{"compound": "HF-dosed α-quartz SiO₂(0001) (9.7 geminal silanols nm⁻², 2.8 HF nm⁻²)", "system": "one impact of a neutral 25 eV Ar atom, incident along the normal, on a line that passes 1.49 Å from H 2.4 Å above the top and 1.65 Å from O 1.6 Å above the top, slab at 0 K, depths below the host's highest atom, negative above it", "method": "r2SCAN molecular dynamics", "remark": "the total energy wasn't well conserved; one trajectory, not a mean", "gain in potential energy (at 1.2 fs) [eV]": -0.03, "gain in potential energy (at 7.1 fs) [eV]": -0.01, "gain in potential energy (at 13 fs) [eV]": 0.31, "gain in potential energy (at 18.9 fs) [eV]": 1.53, "gain in potential energy (at 25 fs) [eV]": 2.92, "gain in potential energy (at 31.5 fs) [eV]": 4.20}
{"compound": "amorphous InGaZnO_x (In/Ga/Zn molar ratio 3/1/2)", "system": "In atom (bonded to 6 O; to 5 O without the defect; 3.86 Å from the defect) at an O vacancy (charge +2; the missing O was bonded to 1 In, 2 Ga and 1 Zn; nearest metals Zn at 2.2 Å, Ga at 2.3 Å, Ga at 2.4 Å, In at 2.5 Å and Zn at 3.4 Å)", "method": "HSE06 on r2SCAN geometries", "remark": "such values missed their lab check, which had only other elements; a learned potential made the glass", "quadrupole coupling C_Q of ¹¹⁵In [MHz]": -217}
{"compound": "clean Pd(111)", "system": "Si atom (in C6H14NSi; bonded to N, and to 3 Pd of the surface) of reacted SiH3(NiPr2) (split into C6H14NSi (on Pd) and 3 × H (on Pd)), at a coverage of 0.95/nm²", "method": "r2SCAN ΔSCF on r2SCAN+rVV10 geometries", "remark": "not checked against measurements; other products may be lower", "core-level Si 2p3/2 binding-energy shift (relative to Si bonded to 3 H and N in gaseous SiH3(NiPr2), after adding the adsorbate-free surface's work function) [eV]": -1.46, "initial-state part of the Si 2p3/2 shift (relative to Si bonded to 3 H and N in gaseous SiH3(NiPr2), after adding the adsorbate-free surface's work function) [eV]": 1.93, "final-state (screening) part of the Si 2p3/2 shift (relative to Si bonded to 3 H and N in gaseous SiH3(NiPr2), after adding the adsorbate-free surface's work function) [eV]": -3.39}
{"compound": "initially bare Al(110), then modified (added O: 4.4 per nm²)", "system": "recoil ejection of AlO from the surface, kick along the outward normal to the group AlO as a whole with ligands that it shared with its neighbours, which has 1 Al-Al, 3 Al-O and 1 O-Al bonds to the surface and whose Al lies 0.94 Å below the highest atom, 0.90 nm² cell at 0 K", "method": "r2SCAN molecular dynamics", "remark": "not checked against measurements", "outward kinetic energy left to the Al2O once it has escaped (estimated after a recoil of 11.85 eV) [eV]": 0.48, "outward kinetic energy left to the Al2O once it has escaped (estimated after a recoil of 12.24 eV) [eV]": 0.35, "outward kinetic energy left to the Al2O once it has escaped (estimated after a recoil of 13.06 eV) [eV]": 0.56, "outward kinetic energy left to the Al2O once it has escaped (estimated after a recoil of 13.78 eV) [eV]": 0.71, "outward kinetic energy left to the Al2O once it has escaped (estimated after a recoil of 14.8 eV) [eV]": 1.82}
{"compound": "amorphous InGaZnO_x (In/Ga/Zn molar ratio 2/1/3)", "system": "In atom (bonded to 6 O; 3.59 Å from the defect) at an O vacancy holding one H (charge +1; as H on metal; the missing O was bonded to 2 In and 2 Zn; nearest metals Zn at 1.8 Å, In at 2.0 Å, In at 2.5 Å, Zn at 2.7 Å and In at 3.5 Å)", "method": "r2SCAN meta-GGA", "remark": "such values missed their lab check, which had only other elements; a learned potential made the glass", "quadrupole coupling C_Q of ¹¹⁵In [MHz]": -162, "field-gradient asymmetry η": 0.66}
{"compound": "the third transition state in the aqueous oxidation of the Cd-S bond of Cd(OH)(H2O)2-SH (a cluster model of CdS) by Br2", "system": "3 further explicit waters, etchant at 1 mol/L, multistep oxidation; at this point: Cd-Br forms", "method": "B3LYP-D4/C-PCM", "Cd-S distance (bond to the leaving group) [Å]": 2.499, "magnitude of the imaginary frequency [cm-1]": 40, "Cd-Br distance (forming bond) [Å]": 3.189, "angle between the forming bond and the bond to the leaving group [degrees]": 68}
{"compound": "germanium(II) telluride", "space_group": "R3m, #160", "system": "polar rhombohedral structure, in compression along [0001], other stresses relaxed", "method": "DFT (PBEsol)", "remark": "the structure may change to another form before the highest stress; past the first instability in r2SCAN", "true compressive stress (at 26% compressive strain) [GPa]": 6.06, "true compressive stress (at 28% compressive strain) [GPa]": 6.44, "true compressive stress (at 30% compressive strain) [GPa]": 6.65}
{"compound": "Al6Re", "space_group": "Cmcm", "system": "interstitial N next to a vacancy of Al, vacancy on the 8f Al site, in a hole beside the vacant site", "method": "r2SCAN meta-GGA", "remark": "not checked against measurements; only metastable, as the same atoms are lower as a pair", "formation energy relative to that of N's most stable site (extreme Al-rich limit, where a native defect costs no energy) [eV]": 1.83, "formation energy relative to that of N's most stable site (extreme Re-rich limit, where a native defect costs no energy) [eV]": 1.32, "formation energy relative to that of N's most stable site (chemical potentials midway between their two extremes) [eV]": 1.54}
{"compound": "MFM capacitor at 0 V (ferroelectric: Pca21 Hf₀.₅Zr₀.₅O₂ (111), both electrodes: Rh (111))", "system": "6 cation planes thick, ordered alloy, fcc Rh strained to fit the film, abrupt single-domain model, polarization counted from cubic fluorite, with 1/2 O added for each outermost cation at its top interface, polarized toward the top interface", "method": "PBEsol with a finer k-mesh on r2SCAN+rVV10 geometries", "remark": "not checked against measurements; includes any change in the interface's reconstruction", "energy change from the stoichiometric interface (relative to O2 at 0 K, uncorrected) [eV per O added]": -2.31}
{"compound": "aluminium nitride", "space_group": "P6₃mc, #186", "system": "ordered alloy with C on 1 of 8 Al sites, wurtzite, neutral Al₇CN₈ cell (Cm), shear on the (101̄0) plane in the [1̄21̄0] direction, other stresses relaxed", "method": "HSE06 on r2SCAN geometries", "remark": "not checked against measurements; the cell distorts with no load, and only one orientation of that was followed; earlier instabilities weren't tested", "ideal shear strength (estimated at r2SCAN's peak strain) [GPa]": 13.7}
{"compound": "amorphous ternary oxide containing indium and gallium in a mole ratio of 2 to 1", "system": "In atom (bonded to 5 O; 3.08 Å from the defect) at an O vacancy holding one H (charge -1; as H on metal; the missing O was bonded to 2 In and 1 Ga; nearest metals Ga at 1.6 Å, In at 1.9 Å, In at 2.4 Å, In at 3.1 Å and Ga at 3.1 Å)", "method": "r2SCAN meta-GGA", "remark": "such values missed their lab check, which had only other elements; a learned potential made the glass; metals trap two of the electrons, and in HSE06 such forms are almost never as stable as charge +1", "quadrupole coupling C_Q of ¹¹⁵In [MHz]": -181, "field-gradient asymmetry η": 0.20}
{"compound": "interfacial Au in the Cu(111)/N-TaN(0001) coincidence interface (N-terminated TaN, WC structure type)", "system": "1 solute per 0.66 nm², 4:3 surface unit cell match, twist angle 30°, TaN strain -0.6% and -0.6%", "method": "RPBE", "remark": "not checked against measurements; an idealized interface, with no sites tried inside the TaN", "segregation energy from a substitutional site in bulk Cu (negative if bound) (most stable site) [eV]": -0.07}
{"compound": "monoclinic HfO2", "space_group": "P21/c", "system": "vacancy of O next to interstitial H, on the O site with 3 Hf neighbours at a mean 2.08 Å, net spin 0 μB at charge +3 and 1 μB at charge +2", "method": "DD-r2SCAN", "remark": "one charge is never the lowest (negative U); the pair isn't bound at some charges; the host also self-traps holes; such values missed their lab check", "vertical emission energy if radiative (hole capture at charge +2) [eV]": 2.64, "vertical photoionization energy (hole release from charge +3) [eV]": 5.25}
{"compound": "ZB indium monophosphide", "system": "Mn_{In}, total spin moment of 4 μB in the 0 charge state and 5 μB in the -1 charge state", "method": "DD-r2SCAN", "remark": "depends on the cell's size", "mass-weighted displacement ΔQ between the charge states (0/-1) [amu^½ Å]": 1.26, "largest displacement of an atom between the charge states (0/-1) [Å]": 0.04}
{"compound": "one Ga atom on unsupported 1T-PtSe₂ monolayer with one missing Pt atom", "system": "adsorbed from above, 47-atom sheet supercell", "method": "HSE06+rVV10 on r2SCAN+rVV10 geometries", "highest filled level relative to the vacuum (on the atom's side) [eV]": -5.32, "lowest empty level relative to the vacuum (on the atom's side) [eV]": -4.43}
{"compound": "elemental ruthenium", "space_group": "P6₃/mmc, #194", "system": "Ti-P pair (Ti on Ru's site and P on Ru's site), cell with 96 lattice sites, actual separation 3.75 Å, nominal site separation 3.79 Å, 4 mutual host neighbours", "method": "r2SCAN meta-GGA", "change in the relaxation volume on pairing [Å³]": 0.0, "largest displacement of a host atom [Å]": 0.04, "Bader charge of Ti [e]": 1.43, "shortest Ti-Ru distance [Å]": 2.64, "displacement of Ti off the lattice site [Å]": 0.02, "Bader charge of P [e]": -0.35}
{"compound": "amorphous InGaZnO_x (In/Ga/Zn molar ratio 5/1/6)", "system": "O atom (bonded to 1 In and 3 Zn; 3.03 Å from the defect) at an O vacancy holding two H (charge +2; as one H on metal and a hydroxyl; the missing O was bonded to 4 Zn; nearest metals Zn at 1.9 Å, Zn at 1.9 Å, Zn at 2.0 Å, Zn at 2.0 Å and Ga at 3.6 Å)", "method": "r2SCAN meta-GGA", "remark": "such values missed their lab check; a learned potential made the glass", "quadrupole coupling C_Q of ¹⁷O [MHz]": 1.84, "field-gradient asymmetry η": 0.64}
{"compound": "amorphous ternary oxide containing indium and zinc in a mole ratio of 1 to 3", "system": "In atom (bonded to 4 O and 1 H; to 5 O without the defect; 1.87 Å from the defect) at interstitial H (charge -1; as H on metal; nearest metals Zn at 1.6 Å, In at 1.9 Å, Zn at 2.7 Å, Zn at 3.0 Å and Zn at 3.1 Å)", "method": "HSE06 on r2SCAN geometries", "remark": "such values missed their lab check, which had only other elements; a learned potential made the glass; usually not the lowest form at this charge", "quadrupole coupling C_Q of ¹¹⁵In [MHz]": -52}
{"compound": "reaction SiHCl3* → SiHCl2* + Cl* on Si-terminated MnP-type RhSi(011) (axes b < a < c) precovered with 3.8 PF3 per nm²", "system": "slab area 1.58 × 10⁻¹⁴ cm² per cell", "method": "harmonic transition-state theory on optB88-vdW//rev-vdW-DF2", "remark": "the same calculation in rev-vdW-DF2 missed its lab check on clean surfaces' barriers; may be too fast, as any rise to the separated fragments isn't counted", "log10 of the forward rate constant in s⁻¹ (200 °C)": -2.3, "log10 of the forward rate constant in s⁻¹ (300 °C)": 0.2, "log10 of the forward rate constant in s⁻¹ (400 °C)": 1.9, "log10 of the reaction probability per collision from the gas (300 °C, if the layer doesn't block it)": -11.3}
{"compound": "Zn-doped 3C-SiC (F-43m, 7.6×10²⁰ cm⁻³, 1.56% of C sites substituted)", "system": "neutral dopants on a regular lattice, r2SCAN cell of the dopant-free crystal, SOC off", "method": "TASK on r2SCAN geometries", "remark": "not checked against measurements", "magnetic moment per dopant [μB]": 2, "magnetic moment on Zn [μB]": 0.40, "magnetic moment on Zn's neighbors [μB]": 0.43}
{"compound": "free-standing (101̄0) film of hexagonal La₂O₃, space group P-3m1, 5 cation layers thick", "system": "indexed with a = 3.9 Å, b = 3.9 Å, c = 6.1 Å, no adsorbates", "method": "r2SCAN on r2SCAN+rVV10 geometries", "remark": "not checked against measurements", "surface energy (mean of both faces) [J/m2]": 1.44, "energy relative to the bulk hexagonal (P-3m1) phase [meV per cation]": 428.3, "magnitude of the difference between its faces' vacuum levels [eV]": 0.03}
{"compound": "clean cubic TaN(100) in a distorted geometry", "system": "surface Ta atom (bonded to 5 N, and to N of the adsorbate; 0.6 Å below the adsorbate-free surface's top heavy atom; one of 2 alike) beside intact adsorbed SiH2(NHtBu)2, at a coverage of 0.65/nm²", "method": "PBEsol ΔSCF on r2SCAN+rVV10 geometries", "remark": "its lab check passed, but had no case like this; the thin slab distorts; the surface is metastable, as it has a lower form; the slab is probably too thin, so it may be 0.4 eV off; its calibration, in a metal, may not carry over", "core-level Ta 4f7/2 binding energy (from the Fermi level, calibrated to one measured line) [eV]": 23.62}
{"compound": "gas-phase dissociative ionization e⁻ + SnH2(NMe2) → SnH2 + NMe2⁺ (rearranged) + 2 e⁻", "method": "PBE0-D3(BJ)//ωB97X-D3(BJ)", "remark": "not checked against measurements", "thermochemical threshold energy at 0 K [eV]": 7.48}
{"compound": "single Zr atom on freestanding 1T-ZrS₂ monolayer with two S vacancies at nearest sites on opposite faces", "system": "transition-state structure for through-plane migration across the sheet", "method": "r2SCAN+rVV10", "distance from the sheet's mid-plane [Å]": 0.81, "Bader charge of Zr [e]": 1.21, "shortest Zr-S distance [Å]": 2.52, "shortest Zr-Zr distance [Å]": 2.92, "deformation energy of the sheet [eV]": 1.76}